First-principles data

## Al$_3$As$_3$Ga$_3$PSb$_2$(010) surface [Cm], 6.1-Å-thick slab
DFT-HSE06 results
mean nearest-neighbour distance: 2.453 Å
height difference between the highest and lowest nuclei in the film: 4.838 Å
separation of the closest pair of atoms: 2.393 Å

## LaMnO$_6$Sb(11$\bar{2}$0) surface [P312], 10.2-Å-thick slab
DFT-HSE06 results
mean nearest-neighbour distance: 1.923 Å
height difference between the highest and lowest nuclei in the film: 9.539 Å
separation of the closest pair of atoms: 1.700 Å

## ZrCoBC, (100) film, about 10 Å thick (on the ordered crystal's own axes), with Fe for the outermost Co
DFT-PBEsol results
mean nearest-neighbour distance: 1.819 Å
out-of-plane distance between the outermost atoms: 8.644 Å
substituent–host NN distance in the slab: 2.081 Å

## NiPdSrZn(11$\bar{2}$0) surface [R3m], 4.3-Å-thick slab
DFT-r2SCAN results
mean nearest-neighbour distance: 2.533 Å
height difference between the highest and lowest nuclei in the film: 2.264 Å
separation of the closest pair of atoms: 2.402 Å

## CuHfS$_3$Tl(110) surface [Cmcm], 7.1-Å-thick slab
DFT-HSE06 results
mean nearest-neighbour distance: 2.423 Å
height difference between the highest and lowest nuclei in the film: 6.113 Å
separation of the closest pair of atoms: 2.208 Å

## LaSb$_6$Y$_5$(010) surface [C2/m], 6.5-Å-thick slab
DFT-r2SCAN results
mean nearest-neighbour distance: 3.078 Å
height difference between the highest and lowest nuclei in the film: 4.741 Å
separation of the closest pair of atoms: 3.006 Å

## Ge$_2$Sc(001) surface [Cmcm], 5.7-Å-thick slab
DFT-r2SCAN results
mean nearest-neighbour distance: 2.609 Å
height difference between the highest and lowest nuclei in the film: 4.154 Å
separation of the closest pair of atoms: 2.429 Å

## PScSeZr(11$\bar{2}$0) surface [R3m], 9.2-Å-thick slab
DFT-r2SCAN results
mean nearest-neighbour distance: 2.556 Å
height difference between the highest and lowest nuclei in the film: 7.756 Å
separation of the closest pair of atoms: 2.444 Å

## Bi$_2$Cs$_2$HgRb$_2$(11$\bar{2}$0) surface [R$\bar{3}$m], 9.5-Å-thick slab
DFT-HSE06 results
mean nearest-neighbour distance: 3.326 Å
height difference between the highest and lowest nuclei in the film: 6.902 Å
separation of the closest pair of atoms: 2.752 Å

## Al$_4$Rh$_5$Zr(101) surface [P4/mmm], 8.7-Å-thick slab
DFT-r2SCAN results
mean nearest-neighbour distance: 2.507 Å
height difference between the highest and lowest nuclei in the film: 8.020 Å
separation of the closest pair of atoms: 2.428 Å

## SrNiAl2 [R3m], (11-20) surface, 8.4 Å film
DFT-r2SCAN results
mean nearest-neighbour distance: 2.551 Å
height difference between the highest and lowest nuclei in the film: 7.193 Å
separation of the closest pair of atoms: 2.361 Å

## Hf$_5$N$_2$Zr$_2$(010) surface [C2/m], 6.6-Å-thick slab
DFT-r2SCAN results
mean nearest-neighbour distance: 2.208 Å
height difference between the highest and lowest nuclei in the film: 4.803 Å
separation of the closest pair of atoms: 2.083 Å

## La2Rh2Pd [P4/mbm], (101) surface, 6.9 Å film
DFT-r2SCAN results
mean nearest-neighbour distance: 2.600 Å
height difference between the highest and lowest nuclei in the film: 6.425 Å
separation of the closest pair of atoms: 2.349 Å

## VNi2Al [P4/mmm], (110) surface, 7.5 Å film
DFT-PBEsol results
mean nearest-neighbour distance: 2.406 Å
height difference between the highest and lowest nuclei in the film: 6.091 Å
separation of the closest pair of atoms: 2.346 Å

## CoRh$_3$Ru$_3$(11$\bar{2}$0) surface [R3m], 6.6-Å-thick slab
DFT-r2SCAN results
mean nearest-neighbour distance: 2.519 Å
height difference between the highest and lowest nuclei in the film: 5.178 Å
separation of the closest pair of atoms: 2.342 Å

## CdSb$_2$Si, (110)-oriented film, ~9 Å thick, indexed on the ordered crystal's axes, outermost Sb replaced by Bi
DFT-PBEsol results
mean nearest-neighbour distance: 2.633 Å
out-of-plane distance between the outermost atoms: 8.048 Å
substituent–host NN distance in the slab: 2.574 Å

## Nb$_8$Pt, (110)-oriented film, ≈14 Å thick, Nb → Ta substitution at the outermost Nb sites
DFT-PBEsol results
mean nearest-neighbour distance: 2.766 Å
out-of-plane distance between the outermost atoms: 11.23 Å
substituent–host NN distance in the slab: 2.747 Å

## Rh$_2$Y$_2$Zn(010) surface [C2/c], 5.3-Å-thick slab
DFT-r2SCAN results
mean nearest-neighbour distance: 2.548 Å
height difference between the highest and lowest nuclei in the film: 4.103 Å
separation of the closest pair of atoms: 2.476 Å

## C$_3$Hf$_2$Zr$_2$(001) surface [P$\bar{1}$], 11.2-Å-thick slab
DFT-r2SCAN results
mean nearest-neighbour distance: 2.231 Å
height difference between the highest and lowest nuclei in the film: 9.576 Å
separation of the closest pair of atoms: 2.198 Å

## Sn$_2$SrTe$_3$(110) surface [Pmc2$_1$], 8.0-Å-thick slab
DFT-HSE06 results
mean nearest-neighbour distance: 3.007 Å
height difference between the highest and lowest nuclei in the film: 8.213 Å
separation of the closest pair of atoms: 2.925 Å

## GaMoTa$_2$(110) surface [P4/mmm], 9.4-Å-thick slab
DFT-r2SCAN results
mean nearest-neighbour distance: 2.695 Å
height difference between the highest and lowest nuclei in the film: 7.841 Å
separation of the closest pair of atoms: 2.660 Å

## ZrP2O6F2 [P-3m1], sheet, 2 layers
HSE06+D3 results
mean nearest-neighbour distance: 1.561 Å
out-of-plane distance between the outermost atoms: 12.42 Å
average layer-to-layer distance: 6.149 Å

## Cr$_5$NiS$_8$(100) surface [P$\bar{1}$], 10.1-Å-thick slab
DFT-PBEsol results
remark: not the ground state
mean nearest-neighbour distance: 2.258 Å
height difference between the highest and lowest nuclei in the film: 7.891 Å
separation of the closest pair of atoms: 2.138 Å

## AgSr$_2$(101) surface [I4/mcm], 7.9-Å-thick slab
DFT-r2SCAN results
mean nearest-neighbour distance: 3.279 Å
height difference between the highest and lowest nuclei in the film: 6.083 Å
separation of the closest pair of atoms: 3.173 Å

## Ni$_3$RuY$_4$(110) surface [P4/mmm], 9.5-Å-thick slab
DFT-r2SCAN results
mean nearest-neighbour distance: 2.746 Å
height difference between the highest and lowest nuclei in the film: 7.295 Å
separation of the closest pair of atoms: 2.678 Å

## Mg$_2$SSe(110) surface [I$\bar{4}$2d], 10.2-Å-thick slab
DFT-HSE06 results
mean nearest-neighbour distance: 2.437 Å
height difference between the highest and lowest nuclei in the film: 8.511 Å
separation of the closest pair of atoms: 2.354 Å

## CHf$_2$N$_2$Nb(110) surface [I4mm], 4.5-Å-thick slab
DFT-r2SCAN results
mean nearest-neighbour distance: 2.158 Å
height difference between the highest and lowest nuclei in the film: 2.433 Å
separation of the closest pair of atoms: 2.081 Å

## CrNb$_4$Si$_3$(101) surface [I4/mcm], 10.9-Å-thick slab
DFT-PBEsol results
mean nearest-neighbour distance: 2.506 Å
height difference between the highest and lowest nuclei in the film: 9.690 Å
separation of the closest pair of atoms: 2.224 Å

## Al$_4$LaY$_5$(110) surface [P4/mmm], 5.0-Å-thick slab
DFT-r2SCAN results
mean nearest-neighbour distance: 3.075 Å
height difference between the highest and lowest nuclei in the film: 3.380 Å
separation of the closest pair of atoms: 3.023 Å

## CaIn$_2$Ni(001) surface [Cmcm], 15.0-Å-thick slab
DFT-r2SCAN results
mean nearest-neighbour distance: 2.699 Å
height difference between the highest and lowest nuclei in the film: 14.18 Å
separation of the closest pair of atoms: 2.620 Å

## Co$_2$Hf$_2$In(100) surface [P4/mbm], 7.1-Å-thick slab
DFT-r2SCAN results
mean nearest-neighbour distance: 2.574 Å
height difference between the highest and lowest nuclei in the film: 5.617 Å
separation of the closest pair of atoms: 2.500 Å

## YZrZn2 [P4/mmm], (110) surface, 4.8 Å film
DFT-r2SCAN results
mean nearest-neighbour distance: 2.840 Å
height difference between the highest and lowest nuclei in the film: 2.876 Å
separation of the closest pair of atoms: 2.758 Å